Simulation summary

PET-MAD-S 1.6 (machine-learned potential) gives MgCd2ZnS4 (magnesium cadmium zinc sulfide) [P-42m, tetragonal] an energy of formation of -1.1 eV/atom.

r2SCANh predicts that RaMoF6 [R-3m] (+1% biaxial strain in the (11-20) plane) has a largest spin moment on one atom of 1.718 μB.